| Crystal | Space group | System | Functional | Remark | Formation energy E_f [eV] |
|---|---|---|---|---|---|
| rock-salt silver chloride | - | neutral Cl interstitial (Cl_i), 32-atom supercell, Ag-rich conditions | r²SCAN+D3(BJ)-ATM | - | 2.20 |
| Cr2MoSi6 | C222, orthorhombic | neutral Cr on the Mo site (Cr_Mo), 36-atom supercell, elemental reference states | r²SCAN | doubtful: it includes the strain energy of another functional's geometry | 0.64 |
| MoSi2-type Hf2Cu | I4/mmm | neutral Cu-on-Hf antisite, under -1% of biaxial strain in the (001) plane, 27-atom cell, Cu-rich | PET-OMat-S (machine-learned potential) | - | 0.90 |
| Ni3PtSi4 | Pm, monoclinic | neutral Si on the Ni site (Si_Ni) (site 2 of 3), 32-atom supercell, elemental reference states | r²SCAN | doubtful: it includes the strain energy of another functional's geometry | 2.96 |